Calculated properties

Compound & Symmetry & Case & Method & Remark & Result \\
\hline
monoclinic Zr8C3N5 & No. 8 & - & PW91 & - & density of states N(E) averaged over approximately EF ± 0.4 eV 0.276 states/eV per atom \\
Lu2IrAgBi2 & R3m & - & PBEsol & - & density of states N(E) averaged over approximately EF ± 0.4 eV 0.143 states/eV per atom \\
tetragonal Ru3IrNi2Al6 & No. 99 & Zn on the Ni site (site 2 of 2), site fraction 1/4 & rSCAN & doubtful: the average over energy may be far from the value at the Fermi level itself, and can even change the other way & density of states N(E) averaged over approximately EF ± 0.4 eV 0.327 states/eV per atom \\
C14 Laves phase TiFe2 & P63/mmc & Mn substituting for Ti, 8.33% Mn & PBE & doubtful & density of states N(E) averaged over approximately EF ± 0.4 eV 1.106 states/eV per atom; spin polarisation near the Fermi level -5.32 %; total magnetization of the cell 35.68 Bohr magnetons; largest local magnetic moment (spin contribution) 3.265 Bohr magnetons \\
Pd6GeSi2 & P31m & neutral Pd vacancy (11-fold site), 27-atom cell & LAK & - & density of states N(E) averaged over approximately EF ± 0.4 eV 0.221 states/eV per atom \\
trigonal HfMoSi2C4 & No. 156 & - & PBEsol & - & density of states N(E) averaged over approximately EF ± 0.4 eV 0.283 states/eV per atom \\
rhombohedral Hf2CN & No. 166 & - & PBEsol & - & density of states N(E) averaged over approximately EF ± 0.4 eV 0.221 states/eV per atom \\
Ni3Fe & I4/mmm & Zn substituting for Fe, 20% Zn & LDA & - & density of states N(E) averaged over approximately EF ± 0.4 eV 1.082 states/eV per atom; spin polarisation near the Fermi level -51.23 %; total magnetization of the cell 19.13 Bohr magnetons; largest local magnetic moment (spin contribution) 2.778 Bohr magnetons \\